Simulation summary

Formula & Symmetry & Theory & Remark & Energy of mixing from TiO2 and SiO2 in the I41/amd structure [meV/atom] \\
\hline
Ti3SiO8 & C222 & PBE & doubtful: it includes the strain energy of another functional's geometry & 23.95 \\
TiSi3O8 & C222 & rigid-ion Morse (force field) & doubtful: it relaxed to a cell whose proportions differ from the given one's by over 8% & 28.65 \\